DFT results

LaLuAl2O6 (Imm2), neutral La vacancy, 40-atom cell
functional: r2SCAN meta-GGA
cell spin magnetic moment: 3 Bohr magnetons
maximum local spin moment: 0.629 Bohr magnetons

rhombohedral O6S2Sr (R3, No. 146), sheet, 1 monolayer
functional: PBEsol+D3(BJ)
remark: doubtful: it includes the strain energy of another functional's geometry
E_f: -1.87 eV/atom